First-principles data

At the r²SCAN+rVV10 level, a bilayer of BiTeCl (Te-Bi-Cl from the bottom) on BiTeCl (Cl-Bi-Te from the bottom) sliding from AcB CaB to AcB AbC stacking (registry given bottom first, anions in caps) (remark: not checked against measurements) shows a Frenkel-Kontorova shear soliton energy of 0.534 eV/nm, a tensile domain wall energy (Frenkel-Kontorova model) of 0.873 eV/nm and a width of a tensile domain wall in the Frenkel–Kontorova model of 4.77 nm.